Relaxed structures from a DFT study of the reaction O-H* + AlMe2Cl → O-AlMe2* + HCl (first ligand exchange) on hydroxylated α-Al2O3(0001), with 15.3 bridging OH per nm²

They can include metastable forms, forms that only their symmetry keeps from distorting, and reference structures, such as a clean host or a free molecule. Many lattices were held, and may come from another functional. Learned potentials proposed many of the starting structures, and made any amorphous part.

A slab (50 Al, 2 C, 1 Cl, 27 H and 84 O atoms), relaxed in r2SCAN+rVV10 with the first 35 atoms held:
164
Lattice="12.5758 0 0 -6.2879 10.891 0 0 0 22.5" pbc="T T F"
Al 0.001 0 6
Al 8.085 1.556 6
Al 3.594 3.112 6
Al -0.897 4.668 6
Al 7.187 6.224 6
Al 2.696 7.78 6
Al -1.796 9.335 6
O 11.002 0.59 6.137
O 1.299 1.069 6.137
O 3.871 1.453 6.137
O 6.511 2.146 6.137
O 9.383 2.625 6.137
O -0.621 3.009 6.137
O 2.019 3.702 6.137
O 4.892 4.181 6.137
O 7.464 4.565 6.137
O -2.472 5.258 6.137
O 0.401 5.737 6.137
O 2.972 6.121 6.137
O 5.612 6.814 6.137
O -4.091 7.293 6.137
O -1.519 7.677 6.137
O 1.121 8.369 6.137
O 3.994 8.848 6.137
O 6.565 9.233 6.137
O -3.37 9.925 6.137
O -0.498 10.404 6.137
O 2.074 10.789 6.137
Al 5.391 1.038 7.002
Al 0.899 2.594 7.002
Al 8.984 4.149 7.002
Al 4.492 5.705 7.002
Al 0.001 7.261 7.002
Al -4.491 8.817 7.002
Al 3.594 10.373 7.002
Al 2.693 0.518 7.277
Al 10.781 2.076 7.28
Al 6.29 3.632 7.277
Al 1.797 5.187 7.28
Al -2.694 6.742 7.279
Al 5.392 8.298 7.278
Al 0.899 9.854 7.278
O 4.273 0.068 8.274
O 6.788 0.559 8.277
O 9.595 0.928 8.278
O -0.215 1.624 8.275
O 2.297 2.114 8.276
O 5.105 2.487 8.279
O 7.869 3.177 8.276
O 10.384 3.673 8.276
O 0.618 4.046 8.277
O 3.381 4.733 8.28
O 5.889 5.222 8.276
O 8.702 5.598 8.275
O -1.11 6.293 8.279
O 1.397 6.79 8.282
O 4.211 7.156 8.279
O 6.971 7.843 8.277
O -3.095 8.337 8.272
O -0.279 8.716 8.283
O 2.479 9.4 8.28
O 4.988 9.89 8.276
O -4.777 10.265 8.274
Al 8.086 1.558 9.148
Al 3.589 3.11 9.149
Al 2.701 7.779 9.146
Al -1.804 9.333 9.143
Al 6.288 10.889 9.149
Al -0.892 4.672 9.155
Al 7.19 6.219 9.151
Al 5.382 1.047 9.597
Al 0.896 2.595 9.606
Al 8.991 4.15 9.606
Al 4.493 5.698 9.61
Al 0.002 7.268 9.617
Al -4.502 8.811 9.608
Al 3.596 10.371 9.604
O 11.193 0.477 10.449
O 9.205 2.512 10.448
O 2.96 6.337 10.446
O 8.363 0.097 10.472
O 1.104 0.958 10.451
O 3.866 1.669 10.469
O 6.7 2.025 10.465
O -0.614 3.241 10.459
O 2.208 3.589 10.459
O 4.716 4.06 10.47
O 7.47 4.783 10.456
O -2.281 5.148 10.463
O 0.221 5.639 10.47
O 5.804 6.691 10.455
O 8.301 7.183 10.46
O -1.522 7.908 10.454
O 1.317 8.279 10.495
O 3.795 8.746 10.48
O 6.554 9.449 10.458
O -3.194 9.81 10.456
O -0.704 10.316 10.453
Al 2.659 0.503 11.375
Al 10.803 2.082 11.384
Al 6.314 3.619 11.374
Al 1.801 5.178 11.406
Al -2.691 6.744 11.39
Al 5.4 8.281 11.397
Al 0.854 9.882 11.362
Al 12.534 0.01 11.721
Al 8.12 1.567 11.718
Al 3.575 3.119 11.709
Al -0.916 4.694 11.729
Al 7.168 6.234 11.72
Al 2.694 7.761 11.703
Al -1.826 9.36 11.709
O 9.66 1.092 12.507
O 4.236 7.297 12.514
O -0.266 8.923 12.529
O 7.069 0.412 12.644
O -0.41 1.543 12.611
O 2.426 1.999 12.577
H 0.354 2.145 12.639
O 5.12 2.588 12.599
O 7.669 3.079 12.609
O -2.048 3.56 12.591
O 0.625 4.226 12.575
O 3.185 4.632 12.617
O 6.045 5.079 12.598
O 8.71 5.768 12.563
O -1.32 6.22 12.621
O 1.567 6.678 12.617
O 6.766 7.755 12.616
O -2.937 8.23 12.603
H 7.519 8.37 12.649
O 5.113 9.77 12.594
H 3.148 9.921 12.595
O -4.793 10.42 12.55
O -2.277 10.865 12.629
H 4.596 0.742 12.662
H 8.421 3.697 12.659
H 3.923 5.266 12.654
H -0.564 6.833 12.655
O 2.372 9.324 12.754
H 6.261 0.882 12.87
H -1.718 3.267 13.445
H 6.429 4.834 13.445
H -2.56 7.964 13.447
H 9.798 1.177 13.453
H 2.698 1.764 13.467
H 5.229 2.977 13.472
H 0.787 4.49 13.482
H 8.878 6.012 13.474
H 1.929 6.471 13.49
H 4.323 7.415 13.469
H -0.15 9.181 13.454
H 5.421 9.488 13.461
H -4.605 10.621 13.468
Al 2.114 9.478 14.628
H 10.435 0.22 15.019
H -0.451 10.05 15.128
H 8.881 1.08 15.187
H -0.177 8.292 15.236
C 9.393 0.123 15.353
Cl 3.164 7.656 15.367
C 0.291 9.276 15.365
H 0.472 9.368 16.444
H 3.157 10.888 16.442

A slab (49 Al, 21 H and 84 O atoms), relaxed in r2SCAN+rVV10 with the first 35 atoms held:
154
Lattice="12.5758 0 0 -6.2879 10.891 0 0 0 22.5" pbc="T T F"
Al 0.001 0 6
Al 8.085 1.556 6
Al 3.594 3.112 6
Al -0.897 4.668 6
Al 7.187 6.224 6
Al 2.696 7.78 6
Al -1.796 9.335 6
O 11.002 0.59 6.137
O 1.299 1.069 6.137
O 3.871 1.453 6.137
O 6.511 2.146 6.137
O 9.383 2.625 6.137
O -0.621 3.009 6.137
O 2.019 3.702 6.137
O 4.892 4.181 6.137
O 7.464 4.565 6.137
O -2.472 5.258 6.137
O 0.401 5.737 6.137
O 2.972 6.121 6.137
O 5.612 6.814 6.137
O -4.091 7.293 6.137
O -1.519 7.677 6.137
O 1.121 8.369 6.137
O 3.994 8.848 6.137
O 6.565 9.233 6.137
O -3.37 9.925 6.137
O -0.498 10.404 6.137
O 2.074 10.788 6.137
Al 5.39 1.038 7.002
Al 0.899 2.594 7.002
Al 8.984 4.149 7.002
Al 4.492 5.705 7.002
Al 0.001 7.261 7.002
Al -4.49 8.817 7.002
Al 3.594 10.373 7.002
Al 2.695 0.519 7.278
Al 10.78 2.075 7.279
Al 6.29 3.631 7.278
Al 1.796 5.189 7.279
Al -2.693 6.742 7.279
Al 5.39 8.298 7.278
Al 0.899 9.854 7.279
O 4.274 0.069 8.282
O 6.786 0.56 8.277
O 9.598 0.931 8.277
O -0.215 1.621 8.278
O 2.295 2.115 8.279
O 5.105 2.487 8.278
O 7.87 3.177 8.279
O 10.384 3.669 8.278
O 0.615 4.042 8.278
O 3.377 4.735 8.278
O 5.89 5.226 8.274
O 8.703 5.598 8.277
O -1.114 6.291 8.278
O 1.397 6.784 8.276
O 4.21 7.156 8.277
O 6.972 7.844 8.279
O -3.094 8.339 8.276
O -0.283 8.714 8.277
O 2.48 9.402 8.279
O 4.991 9.893 8.275
O -4.775 10.267 8.278
Al 8.086 1.554 9.149
Al 3.592 3.115 9.145
Al 7.19 6.218 9.148
Al 6.287 10.889 9.144
Al -0.897 4.67 9.157
Al 2.695 7.778 9.153
Al -1.794 9.334 9.151
Al 5.385 1.04 9.607
Al 0.896 2.597 9.604
Al 8.988 4.147 9.609
Al 4.49 5.709 9.604
Al -0.001 7.264 9.61
Al -4.492 8.811 9.605
Al 3.587 10.37 9.606
O 8.358 0.122 10.459
O 11.185 0.47 10.463
O 1.104 0.963 10.466
O 3.86 1.684 10.467
O 6.695 2.034 10.463
O 9.2 2.517 10.465
O -0.617 3.219 10.468
O 2.201 3.596 10.468
O 4.712 4.074 10.452
O 7.466 4.785 10.457
O -2.278 5.134 10.465
O 0.212 5.63 10.457
O 2.973 6.353 10.453
O 5.803 6.694 10.461
O 8.304 7.182 10.462
O -1.521 7.907 10.459
O 1.307 8.265 10.461
O 3.809 8.742 10.463
O 6.561 9.447 10.456
O -3.189 9.815 10.462
O -0.692 10.305 10.466
Al 2.686 0.52 11.367
Al 10.785 2.067 11.386
Al 6.295 3.627 11.38
Al 1.799 5.218 11.391
Al -2.678 6.733 11.38
Al 5.391 8.277 11.382
Al 0.896 9.855 11.385
Al 8.066 1.574 11.716
Al 3.585 3.155 11.702
Al -0.889 4.67 11.735
Al 7.177 6.235 11.715
Al 2.677 7.81 11.727
Al -1.827 9.365 11.722
Al 6.25 10.87 11.707
O -4.766 10.445 12.546
O 4.042 0.012 12.618
O 6.935 0.45 12.603
H 4.801 0.623 12.642
O 9.607 1.095 12.564
O -0.437 1.484 12.643
O 2.393 2.06 12.611
O 5.105 2.652 12.562
O 7.663 3.095 12.623
O -2.014 3.536 12.615
H 8.411 3.718 12.644
O 0.652 4.336 12.629
O 3.187 4.67 12.601
O 6.048 5.105 12.6
H 3.932 5.296 12.635
O 8.719 5.756 12.557
O -1.316 6.206 12.607
O 1.53 6.7 12.572
H -0.547 6.803 12.642
O 4.219 7.309 12.555
O 6.771 7.754 12.622
O -2.941 8.221 12.609
H 7.533 8.359 12.636
O -0.287 8.899 12.565
O 2.271 9.332 12.625
O 5.137 9.747 12.604
H 3.019 9.955 12.645
H 0.4 1.966 12.653
H 1.083 3.512 12.877
H 7.326 0.161 13.432
H 2.777 1.764 13.443
H 6.436 4.823 13.433
H 1.758 6.334 13.429
H -2.529 7.922 13.425
H 5.528 9.464 13.435
H 9.767 1.368 13.468
H 5.272 2.922 13.466
H -1.616 3.28 13.452
H 8.898 6 13.466
H 4.383 7.543 13.469
H -0.106 9.133 13.476
H -4.569 10.61 13.468

A slab (50 Al, 2 C, 26 H and 84 O atoms), relaxed in r2SCAN+rVV10 with the first 35 atoms held:
162
Lattice="12.5758 0 0 -6.2879 10.891 0 0 0 22.5" pbc="T T F"
Al 0.001 0 6
Al 8.085 1.556 6
Al 3.594 3.112 6
Al -0.897 4.668 6
Al 7.187 6.224 6
Al 2.696 7.78 6
Al -1.796 9.335 6
O 11.002 0.59 6.137
O 1.299 1.069 6.137
O 3.871 1.453 6.137
O 6.511 2.146 6.137
O 9.383 2.625 6.137
O -0.621 3.009 6.137
O 2.019 3.702 6.137
O 4.892 4.181 6.137
O 7.464 4.565 6.137
O -2.472 5.258 6.137
O 0.401 5.737 6.137
O 2.972 6.121 6.137
O 5.612 6.814 6.137
O -4.091 7.293 6.137
O -1.519 7.677 6.137
O 1.121 8.369 6.137
O 3.994 8.848 6.137
O 6.565 9.233 6.137
O -3.37 9.925 6.137
O -0.498 10.404 6.137
O 2.074 10.789 6.137
Al 5.391 1.038 7.002
Al 0.899 2.594 7.002
Al 8.984 4.149 7.002
Al 4.492 5.705 7.002
Al 0.001 7.261 7.002
Al -4.491 8.817 7.002
Al 3.594 10.373 7.002
Al 2.695 0.519 7.281
Al 10.779 2.073 7.278
Al 6.29 3.63 7.279
Al 1.798 5.189 7.279
Al -2.696 6.743 7.276
Al 5.39 8.299 7.28
Al 0.9 9.854 7.278
O 4.276 0.068 8.282
O 6.787 0.557 8.276
O 9.599 0.93 8.276
O -0.212 1.623 8.276
O 2.297 2.121 8.287
O 5.109 2.489 8.284
O 7.868 3.175 8.279
O 10.377 3.669 8.27
O 0.621 4.045 8.282
O 3.38 4.729 8.283
O 5.888 5.22 8.279
O 8.698 5.598 8.274
O -1.119 6.291 8.27
O 1.398 6.784 8.276
O 4.208 7.151 8.277
O 6.972 7.846 8.276
O -3.094 8.339 8.274
O -0.284 8.712 8.278
O 2.476 9.4 8.277
O 4.992 9.894 8.273
O -4.772 10.27 8.277
Al 0.001 0 9.149
Al 8.088 1.549 9.15
Al -0.907 4.666 9.136
Al 7.188 6.223 9.146
Al 3.601 3.111 9.156
Al 2.698 7.782 9.162
Al -1.799 9.334 9.152
Al 5.39 1.031 9.609
Al 0.898 2.597 9.612
Al 8.976 4.144 9.606
Al 4.494 5.706 9.606
Al -0.01 7.273 9.596
Al -4.491 8.816 9.607
Al 3.592 10.366 9.608
O -0.635 3.23 10.437
O 0.188 5.639 10.434
O 5.808 6.7 10.447
O 3.799 8.735 10.45
O 8.36 0.114 10.458
O 11.19 0.476 10.458
O 1.118 0.97 10.467
O 3.866 1.678 10.463
O 6.699 2.027 10.46
O 9.194 2.514 10.461
O 2.221 3.612 10.499
O 4.698 4.081 10.496
O 7.46 4.785 10.461
O -2.296 5.141 10.458
O 2.969 6.32 10.456
O 8.302 7.184 10.458
O -1.525 7.899 10.455
O 1.306 8.235 10.473
O 6.567 9.462 10.453
O -3.183 9.81 10.464
O -0.68 10.292 10.465
Al 1.737 5.229 11.323
Al 2.699 0.507 11.389
Al 10.78 2.066 11.381
Al 6.304 3.617 11.378
Al -2.692 6.736 11.385
Al 5.39 8.306 11.367
Al 0.913 9.836 11.386
Al 12.556 0.021 11.721
Al 8.066 1.564 11.72
Al 3.58 3.106 11.733
Al -0.93 4.672 11.698
Al 7.164 6.249 11.71
Al -1.808 9.345 11.72
Al 2.662 7.749 11.76
O 5.138 2.628 12.545
O 0.639 4.184 12.482
O 4.263 7.334 12.501
O 6.945 0.428 12.606
H 4.834 0.585 12.639
O 9.608 1.095 12.556
O -0.423 1.545 12.616
O 2.458 1.997 12.624
H 0.325 2.169 12.631
O 7.663 3.093 12.62
O -2.045 3.55 12.598
H 8.423 3.702 12.647
O 6.029 5.109 12.602
O 8.699 5.765 12.563
O -1.312 6.192 12.611
O 6.769 7.769 12.61
O -2.934 8.213 12.606
H 7.526 8.38 12.641
O -0.264 8.855 12.558
O 2.272 9.297 12.625
O 5.137 9.786 12.591
H 3.046 9.889 12.647
O -4.764 10.435 12.56
O -2.214 10.868 12.622
H 4.209 5.098 12.692
O 1.69 6.542 12.684
H -0.555 6.804 12.651
O 3.348 4.62 12.825
H 7.343 0.139 13.433
H -1.669 3.279 13.44
H 0.699 4.377 13.429
H 6.412 4.831 13.439
H 4.448 7.479 13.429
H -2.547 7.933 13.44
H 5.489 9.484 13.433
H 9.793 1.318 13.469
H 2.841 1.7 13.454
H 5.342 2.802 13.465
H 8.853 6.028 13.471
H -0.081 9.081 13.471
H -4.603 10.667 13.476
Al 2.45 5.718 14.068
H 4.801 6.447 15.038
H 1.221 3.605 15.173
H 0.134 4.995 15.186
C 1.192 4.7 15.253
C 3.742 6.647 15.258
H 3.619 7.74 15.254
H 1.49 4.928 16.283
H 3.59 6.34 16.299

A slab (50 Al, 2 C, 26 H and 84 O atoms), relaxed in r2SCAN+rVV10 with the first 35 atoms held:
162
Lattice="12.5758 0 0 -6.2879 10.891 0 0 0 22.5" pbc="T T F"
Al 0.001 0 6
Al 8.085 1.556 6
Al 3.594 3.112 6
Al -0.897 4.668 6
Al 7.187 6.224 6
Al 2.696 7.78 6
Al -1.796 9.335 6
O 11.002 0.59 6.137
O 1.299 1.069 6.137
O 3.871 1.453 6.137
O 6.511 2.146 6.137
O 9.383 2.625 6.137
O -0.621 3.009 6.137
O 2.019 3.702 6.137
O 4.892 4.181 6.137
O 7.464 4.565 6.137
O -2.472 5.258 6.137
O 0.401 5.737 6.137
O 2.972 6.121 6.137
O 5.612 6.814 6.137
O -4.091 7.293 6.137
O -1.519 7.677 6.137
O 1.121 8.369 6.137
O 3.994 8.848 6.137
O 6.565 9.233 6.137
O -3.37 9.925 6.137
O -0.498 10.404 6.137
O 2.074 10.789 6.137
Al 5.391 1.038 7.002
Al 0.899 2.594 7.002
Al 8.984 4.149 7.002
Al 4.492 5.705 7.002
Al 0.001 7.261 7.002
Al -4.491 8.817 7.002
Al 3.594 10.373 7.002
Al 2.695 0.519 7.281
Al 10.78 2.073 7.278
Al 6.29 3.63 7.278
Al 1.798 5.189 7.278
Al -2.695 6.743 7.276
Al 5.39 8.299 7.28
Al 0.9 9.854 7.278
O 4.276 0.069 8.282
O 6.787 0.557 8.276
O 9.599 0.93 8.276
O -0.212 1.622 8.276
O 2.297 2.121 8.287
O 5.109 2.489 8.284
O 7.868 3.175 8.279
O 10.377 3.669 8.269
O 0.621 4.045 8.282
O 3.38 4.729 8.283
O 5.888 5.221 8.279
O 8.698 5.598 8.275
O -1.119 6.291 8.27
O 1.399 6.784 8.276
O 4.208 7.151 8.277
O 6.972 7.846 8.276
O -3.094 8.34 8.275
O -0.284 8.712 8.278
O 2.476 9.4 8.277
O 4.992 9.894 8.273
O -4.772 10.27 8.277
Al 0.001 0 9.149
Al 8.088 1.549 9.15
Al -0.906 4.666 9.135
Al 7.188 6.223 9.147
Al 3.601 3.111 9.156
Al 2.698 7.782 9.161
Al -1.799 9.334 9.152
Al 5.39 1.031 9.61
Al 0.899 2.597 9.612
Al 8.976 4.144 9.605
Al 4.495 5.706 9.605
Al -0.01 7.274 9.596
Al -4.491 8.816 9.607
Al 3.592 10.366 9.608
O -0.635 3.229 10.437
O 0.188 5.639 10.432
O 5.808 6.7 10.449
O 8.361 0.115 10.459
O 11.19 0.476 10.458
O 1.118 0.97 10.467
O 3.866 1.678 10.463
O 6.699 2.027 10.46
O 9.195 2.514 10.46
O 2.221 3.612 10.499
O 4.697 4.082 10.497
O 7.46 4.785 10.461
O -2.295 5.141 10.456
O 2.97 6.321 10.454
O 8.303 7.184 10.458
O -1.525 7.899 10.455
O 1.306 8.236 10.472
O 3.8 8.735 10.45
O 6.568 9.462 10.454
O -3.183 9.81 10.466
O -0.68 10.292 10.465
Al 1.737 5.23 11.321
Al 2.699 0.508 11.389
Al 10.78 2.066 11.38
Al 6.304 3.618 11.379
Al -2.691 6.735 11.383
Al 5.391 8.305 11.368
Al 0.913 9.836 11.387
Al 12.557 0.021 11.721
Al 8.066 1.563 11.72
Al 3.579 3.108 11.734
Al -0.93 4.671 11.697
Al 7.166 6.249 11.712
Al -1.809 9.344 11.721
Al 2.663 7.751 11.758
O 5.137 2.63 12.546
O 0.639 4.184 12.48
O 4.261 7.333 12.502
O 6.945 0.428 12.607
H 4.837 0.583 12.639
O 9.608 1.095 12.557
O -0.422 1.545 12.616
O 2.46 1.997 12.627
H 0.325 2.169 12.632
O 7.663 3.092 12.621
O -2.043 3.549 12.599
H 8.422 3.702 12.647
O 6.029 5.11 12.603
O 8.703 5.762 12.56
O -1.311 6.191 12.61
H -0.553 6.802 12.649
O 6.77 7.769 12.611
O -2.933 8.211 12.605
H 7.527 8.38 12.644
O -0.264 8.854 12.557
O 2.272 9.297 12.625
O 5.138 9.785 12.592
H 3.044 9.89 12.649
O -4.764 10.438 12.563
O -2.213 10.868 12.622
H 4.203 5.1 12.698
O 1.685 6.546 12.677
O 3.342 4.622 12.828
H 7.341 0.137 13.434
H 2.853 1.692 13.45
H -1.662 3.273 13.438
H 0.695 4.379 13.427
H 6.414 4.831 13.44
H 4.444 7.482 13.431
H -2.546 7.93 13.439
H 5.489 9.484 13.435
H 9.788 1.326 13.469
H 5.344 2.802 13.465
H 8.872 6.015 13.469
H -0.077 9.073 13.47
H -4.609 10.683 13.476
Al 2.434 5.723 14.065
H 4.78 6.462 15.044
H 0.09 4.976 15.126
H 1.229 3.629 15.215
C 1.154 4.725 15.245
C 3.719 6.648 15.265
H 3.581 7.739 15.274
H 1.404 5.01 16.274
H 3.568 6.324 16.301

A slab (50 Al, 2 C, 26 H and 84 O atoms), relaxed in r2SCAN+rVV10 with the first 35 atoms held:
162
Lattice="12.5758 0 0 -6.2879 10.891 0 0 0 22.5" pbc="T T F"
Al 0.001 0 6
Al 8.085 1.556 6
Al 3.594 3.112 6
Al -0.897 4.668 6
Al 7.187 6.224 6
Al 2.696 7.78 6
Al -1.796 9.335 6
O 11.002 0.59 6.137
O 1.299 1.069 6.137
O 3.871 1.453 6.137
O 6.511 2.146 6.137
O 9.383 2.625 6.137
O -0.621 3.009 6.137
O 2.019 3.702 6.137
O 4.892 4.181 6.137
O 7.464 4.565 6.137
O -2.472 5.258 6.137
O 0.401 5.737 6.137
O 2.972 6.121 6.137
O 5.612 6.814 6.137
O -4.091 7.293 6.137
O -1.519 7.677 6.137
O 1.121 8.369 6.137
O 3.994 8.848 6.137
O 6.565 9.233 6.137
O -3.37 9.925 6.137
O -0.498 10.404 6.137
O 2.074 10.789 6.137
Al 5.391 1.038 7.002
Al 0.899 2.594 7.002
Al 8.984 4.149 7.002
Al 4.492 5.705 7.002
Al 0.001 7.261 7.002
Al -4.491 8.817 7.002
Al 3.594 10.373 7.002
Al 2.696 0.521 7.28
Al 10.779 2.074 7.277
Al 6.287 3.63 7.28
Al 1.8 5.185 7.279
Al -2.695 6.742 7.277
Al 5.391 8.3 7.278
Al 0.9 9.857 7.278
O 4.282 0.067 8.283
O 6.788 0.559 8.28
O 9.598 0.933 8.276
O -0.214 1.622 8.276
O 2.297 2.113 8.275
O 5.108 2.487 8.281
O 7.866 3.178 8.279
O 10.376 3.671 8.27
O 0.615 4.048 8.277
O 3.376 4.732 8.286
O 5.886 5.224 8.273
O 8.697 5.599 8.272
O -1.112 6.291 8.28
O 1.397 6.785 8.28
O 4.203 7.151 8.278
O 6.973 7.849 8.271
O -3.087 8.339 8.275
O -0.277 8.711 8.285
O 2.473 9.403 8.279
O 4.992 9.898 8.271
O -4.769 10.269 8.275
Al -0.904 4.662 9.14
Al 7.181 6.225 9.139
Al 2.696 7.783 9.147
Al -1.792 9.336 9.148
Al 0.005 -0.001 9.153
Al 8.086 1.556 9.152
Al 3.597 3.101 9.167
Al 5.39 1.04 9.618
Al 0.89 2.585 9.603
Al 8.97 4.15 9.604
Al 4.485 5.704 9.611
Al 0.004 7.264 9.604
Al -4.485 8.827 9.601
Al 3.598 10.382 9.603
O -0.636 3.239 10.439
O -2.293 5.153 10.448
O 5.806 6.709 10.438
O 8.306 7.189 10.439
O 3.815 8.744 10.432
O 6.574 9.468 10.445
O 8.366 0.127 10.456
O 11.191 0.483 10.46
O 1.116 0.966 10.464
O 3.879 1.681 10.475
O 6.691 2.036 10.475
O 9.191 2.524 10.461
O 2.204 3.572 10.452
O 4.692 4.082 10.477
O 7.455 4.792 10.457
O 0.214 5.65 10.476
O 2.943 6.334 10.475
O -1.51 7.899 10.472
O 1.309 8.237 10.502
O -3.169 9.817 10.459
O -0.663 10.289 10.48
Al 1.787 5.127 11.342
Al 2.709 0.529 11.391
Al 10.779 2.076 11.382
Al 6.277 3.643 11.399
Al -2.715 6.743 11.369
Al 5.422 8.318 11.375
Al 0.938 9.851 11.379
Al 12.56 0.026 11.731
Al 8.057 1.589 11.722
Al -0.951 4.696 11.702
Al 7.178 6.257 11.697
Al 2.77 7.795 11.708
Al -1.802 9.352 11.71
Al 3.562 3.186 11.771
O 0.575 4.246 12.514
O 8.7 5.763 12.544
O 4.297 7.372 12.538
O -4.754 10.441 12.549
O 6.955 0.419 12.616
O 9.599 1.111 12.563
O -0.426 1.555 12.616
O 2.449 1.997 12.607
H 0.33 2.167 12.636
O 5.105 2.686 12.591
O 7.64 3.108 12.626
O 10.514 3.562 12.594
O 3.082 4.68 12.637
O 6.01 5.165 12.566
O -1.372 6.209 12.624
H 4.589 6.445 12.595
H -0.731 6.93 12.63
O 6.808 7.787 12.58
O -2.948 8.234 12.582
H 7.565 8.396 12.602
O -0.254 8.828 12.627
O 2.307 9.313 12.595
O 5.128 9.785 12.568
H 3.065 9.923 12.649
O -2.195 10.864 12.632
H 4.83 0.608 12.654
H 8.39 3.728 12.662
O 1.732 6.722 12.858
H 0.981 7.283 13.109
H 7.389 0.158 13.434
H -1.671 3.298 13.432
H 5.369 9.411 13.421
H 9.781 1.357 13.47
H 2.799 1.72 13.458
H 5.311 2.919 13.498
H 0.719 4.382 13.459
H 6.253 4.968 13.474
H 8.87 5.993 13.458
H -2.64 7.97 13.452
H -0.19 9.274 13.477
H -4.587 10.618 13.475
Al 2.657 5.584 14.088
H 5.05 6.451 14.814
H 0.163 5.242 15.084
C 1.192 4.911 15.287
C 4.095 6.197 15.279
H 1.151 3.819 15.409
H 3.764 7.102 15.807
H 4.276 5.449 16.064
H 1.432 5.297 16.286

A slab (50 Al, 2 C, 26 H and 84 O atoms), relaxed in r2SCAN+rVV10 with the first 35 atoms held:
162
Lattice="12.5758 0 0 -6.2879 10.891 0 0 0 22.5" pbc="T T F"
Al 0.001 0 6
Al 8.085 1.556 6
Al 3.594 3.112 6
Al -0.897 4.668 6
Al 7.187 6.224 6
Al 2.696 7.78 6
Al -1.796 9.335 6
O 11.002 0.59 6.137
O 1.299 1.069 6.137
O 3.871 1.453 6.137
O 6.511 2.146 6.137
O 9.383 2.625 6.137
O -0.621 3.009 6.137
O 2.019 3.702 6.137
O 4.892 4.181 6.137
O 7.464 4.565 6.137
O -2.472 5.258 6.137
O 0.401 5.737 6.137
O 2.972 6.121 6.137
O 5.612 6.814 6.137
O -4.091 7.293 6.137
O -1.519 7.677 6.137
O 1.121 8.369 6.137
O 3.994 8.848 6.137
O 6.565 9.233 6.137
O -3.37 9.925 6.137
O -0.498 10.404 6.137
O 2.074 10.788 6.137
Al 5.39 1.038 7.002
Al 0.899 2.594 7.002
Al 8.984 4.149 7.002
Al 4.492 5.705 7.002
Al 0.001 7.261 7.002
Al -4.49 8.817 7.002
Al 3.594 10.373 7.002
Al 2.695 0.519 7.281
Al 10.78 2.073 7.278
Al 6.29 3.63 7.278
Al 1.798 5.189 7.279
Al -2.695 6.743 7.276
Al 5.39 8.299 7.28
Al 0.9 9.854 7.278
O 4.276 0.069 8.282
O 6.787 0.558 8.276
O 9.599 0.93 8.276
O -0.212 1.622 8.276
O 2.297 2.122 8.288
O 5.109 2.49 8.284
O 7.869 3.175 8.279
O 10.377 3.669 8.27
O 0.621 4.045 8.282
O 3.38 4.729 8.283
O 5.888 5.221 8.279
O 8.698 5.598 8.275
O -1.119 6.291 8.27
O 1.399 6.784 8.276
O 4.208 7.151 8.277
O 6.972 7.847 8.276
O -3.093 8.34 8.275
O -0.284 8.712 8.278
O 2.476 9.4 8.277
O 4.992 9.894 8.273
O -4.772 10.27 8.277
Al 0.001 0 9.149
Al -0.906 4.666 9.136
Al 7.188 6.223 9.147
Al 8.088 1.55 9.15
Al 3.601 3.111 9.156
Al 2.698 7.782 9.162
Al -1.798 9.334 9.152
Al 5.391 1.031 9.61
Al 0.899 2.597 9.613
Al 8.976 4.144 9.606
Al 4.495 5.706 9.605
Al -0.01 7.273 9.596
Al -4.491 8.817 9.607
Al 3.592 10.366 9.609
O -0.635 3.229 10.437
O 0.188 5.639 10.433
O 5.808 6.7 10.448
O 3.799 8.735 10.45
O 8.361 0.114 10.459
O 11.191 0.476 10.458
O 1.118 0.97 10.468
O 3.867 1.679 10.464
O 6.699 2.027 10.461
O 9.195 2.514 10.461
O 2.221 3.612 10.5
O 4.698 4.082 10.497
O 7.46 4.785 10.461
O -2.295 5.14 10.457
O 2.97 6.321 10.455
O 8.303 7.185 10.458
O -1.525 7.899 10.455
O 1.306 8.236 10.472
O 6.568 9.462 10.453
O -3.183 9.811 10.465
O -0.68 10.292 10.465
Al 1.737 5.229 11.322
Al 2.699 0.508 11.39
Al 10.78 2.066 11.38
Al 6.305 3.618 11.379
Al -2.691 6.736 11.384
Al 5.391 8.305 11.368
Al 0.913 9.836 11.387
Al 12.557 0.021 11.721
Al 8.066 1.563 11.72
Al 3.58 3.108 11.735
Al -0.93 4.672 11.698
Al 7.166 6.25 11.711
Al -1.808 9.345 11.721
Al 2.662 7.75 11.758
O 5.137 2.63 12.548
O 0.639 4.183 12.481
O 4.262 7.333 12.501
O 6.946 0.427 12.608
H 4.836 0.585 12.641
O 9.609 1.095 12.557
O -0.422 1.544 12.616
O 2.459 1.997 12.626
H 0.326 2.167 12.632
O 7.663 3.092 12.621
O -2.043 3.548 12.599
H 8.423 3.702 12.648
O 6.031 5.109 12.603
O 8.702 5.763 12.56
O -1.311 6.191 12.61
H -0.554 6.803 12.649
O 6.77 7.769 12.61
O -2.933 8.212 12.606
H 7.527 8.381 12.641
O -0.264 8.854 12.557
O 2.273 9.296 12.625
O 5.138 9.785 12.591
H 3.045 9.889 12.648
O -4.763 10.436 12.561
O -2.213 10.868 12.623
H 4.206 5.103 12.694
O 1.685 6.544 12.679
O 3.346 4.624 12.828
H 7.345 0.134 13.433
H -1.661 3.273 13.438
H 0.697 4.375 13.428
H 6.416 4.83 13.439
H 4.444 7.483 13.43
H -2.545 7.93 13.439
H 5.487 9.485 13.435
H 9.789 1.327 13.469
H 2.846 1.696 13.452
H 5.34 2.807 13.467
H 8.864 6.022 13.468
H -0.079 9.076 13.47
H -4.604 10.671 13.476
Al 2.439 5.724 14.067
H 4.766 6.491 15.064
H 1.253 3.596 15.18
C 1.191 4.691 15.25
H 0.126 4.954 15.171
H 3.565 7.776 15.232
C 3.702 6.685 15.262
H 1.472 4.938 16.279
H 3.535 6.395 16.305
